Computed values

With rSCAN, we obtain for AuCd2GaTe4 (I-42m) (remark: doubtful: it includes the strain energy of another functional's geometry) a ΔHf of -0.41 eV atom⁻¹.

With MS1, we obtain for Ag3In2 (P-3m1) (remark: doubtful: it includes the strain energy of another functional's geometry) a ΔHf of -0.06 eV atom⁻¹.

With SevenNet-l3i5 (machine-learned potential), we obtain for Sn3InO (Pm-3m) a ΔHf of -0.21 eV atom⁻¹.

Calculations on In3GaSb4 (R3m) with HSE06 hybrid DFT (remark: doubtful: it includes the strain energy of another functional's geometry) yield a ΔHf of -0.22 eV atom⁻¹.